PET-OMat-S (machine-learned potential) run on BaY3Pd in Pm-3m finished: ΔE_f = -0.20 eV/atom